{"compound": "one N atom on free-standing monolayer 1H-WS2 with two S vacancies, one in each face and as close as they can be", "method": "transition-state theory on rev-vdW-DF2 on r2SCAN+rVV10 geometries", "remark": "not checked against measurements; bonds of the sheet break open; only between two bound sites, not for getting free; leaving the opening costs more; rough, by a factor of ten or more; no tunnelling", "log10 k (k in s⁻¹) for crossing the sheet's penetration barrier at 25 °C, starting from the landing site": 6.9, "log10 k (k in s⁻¹) for crossing the sheet's penetration barrier at 400 °C, starting from the landing site": 10.4}